Simulation summary

* dipolar dissociation (DD) channel e⁻ + InH$_2$Cl → H⁻ + [InHCl]⁺ + e⁻ (gas phase): ωB97M-V//ωB97X-D3(BJ) (remark: not checked against measurements) thermodynamic energy threshold E$_{thr}$ at 0 K 9.55 eV
* C$_6$H$_6$* + O* → cyclo[CCHCHCHCHCH]* + OH* on the Mo(321) surface: rev-vdW-DF2 (remark: this method missed its lab check) reaction barrier referenced to the separately adsorbed reactants 1.39 eV
* fluorinated rutile GeO2(110), with 5.6 terminal F and 5.6 bridging F per nm², etch step *GeF2 + HF(g) → *GeF2-F + H (on 1 O) (HF splitting its H-F bond), at a site with one Ge that starts bonded to O at 1.84, O at 1.84, O at 1.86, O at 1.86, F at 1.92 and F at 1.92 Å, 1.07 nm² cell: HSE06-D3(BJ)//r2SCAN+rVV10 (remark: not checked against measurements; other bonds change too; sensitive to the slab's thickness) E$_a$ (from the adsorbed state) 2.04 eV, transition state energy E$_{TS}$ referenced to the free reactants 1.76 eV
* bare Ru(0001), C atom (bonded to 2 O and C, and to Ru of the surface) of intact adsorbed CF3COOH, coverage 0.99 per nm²: r2SCAN ΔSCF on r2SCAN+rVV10 geometries (remark: not checked against measurements) work-function-corrected C 1s BE shift (adsorbate-free surface Φ added) relative to C bonded to 2 O and C in gas-phase CF$_3$COOH -5.12 eV, initial-state term of ΔE$_B$(C 1s) relative to C bonded to 2 O and C in gaseous CF$_3$COOH (adsorbate-free work function φ added to the surface E$_B$) -1.05 eV, core-hole relaxation part of the work-function-corrected ΔE$_B$(C 1s) w.r.t. C attached to 2 O and C in gas-phase CF$_3$COOH (adsorbate-free surface's φ added) -4.07 eV
* amorphous InGaZnO4, H atom (neighbours In at 1.81 Å (which has 4 O), In at 1.98 Å (3 O); nearest O at 2.94 and 3.11 Å) at an O vacancy holding one H (charge 0; as H on metal; the missing O was bonded to 2 In and 1 Zn; nearest metals In at 1.9 Å, In at 2.2 Å, Zn at 2.4 Å, Ga at 3.4 Å and Ga at 3.6 Å): LAK on r2SCAN geometries (remark: not checked against measurements; a learned potential made the glass; it may ionize in a larger cell; this form is never the stable one in HSE06) isotropic hyperfine coupling a$_{iso}$(¹H) 26.4 MHz, ¹H HFCC (smallest-magnitude principal component) 17.6 MHz, principal hyperfine parameter A$_{ii}$ of ¹H (second largest in magnitude) 18.4 MHz, strongest principal hyperfine coupling to the hydrogen-1 nucleus 43.3 MHz
* gas-phase reaction Si(NMe2)3(acac) → Si(NMe2)2(acac) + NMe2, acac: acetylacetonato: ωB97M-V//PBE0-D3(BJ) (remark: not checked against measurements) BDE_298 205.4 kJ/mol, ΔG (298 K, 1 bar) 153 kJ/mol, ΔG (500 K, 1 bar) 115 kJ/mol, ΔG (700 K, 1 bar) 76 kJ/mol
* dissociation of adsorbed SiCl$_2$N(CH$_3$)$_2$ into adsorbed SiClN(CH$_3$)$_2$ and adsorbed Cl on the Ru/Si-terminated (110) surface of CsCl-type RuSi: rev-vdW-DF2 (remark: not checked against measurements) reaction energy at infinite separation of the adsorbed species 0.21 eV
* gas-phase dissociation ZnMe(dmp)⁺ → Zn(dmp) + CH3⁺, dmp: 3-dimethylaminopropyl: ωB97M-V//ωB97X-D3(BJ) (remark: not checked against measurements) energy change on dissociation at 0 K 5.73 eV